DFT results

| Formula | Case | Method | Remark | per-molecule reaction energy ΔEr (from the uncoated surface and gaseous reactant, ΔEr < 0 favorable) [eV] |
|---|---|---|---|---|
| clean Al(111) | ordered monolayer of the carboxylic acid C12H22O2 (R-COOH → RCOO* + ½ H2, R = undec-10-enyl), molecules packed at 4.15 per nm², 2 to a cell | optB88-vdW on rev-vdW-DF2 geometries | not checked against measurements; a thicker slab binds a little more weakly | -3.10 |
| clean wurtzite ZnO(10-10) | ordered monolayer of the phosphonic acid C12H11O3P (R-PO(OH)2 → RPO3H* + H*, R = biphenyl-4-yl, H* on a surface anion), molecules packed at 2.98 per nm², 1 to a cell | r²SCAN+rVV10 on rev-vdW-DF2 geometries | not checked against measurements | -4.08 |